rearranged, initially bare β-Si₃N₄(0001) with 1.3 N/nm² each replaced by 3 Br, 1.50 nm² cell by r2SCAN+rVV10 (remark: a rebuilt layer, which a real surface needn't reach; from a provisional projection) -> average Br–Si ICOHP of added Br bonded to 1 Si -7.16 eV, mean Br-Si bond order (ICOBI) for added Br bonded to 1 Si 0.93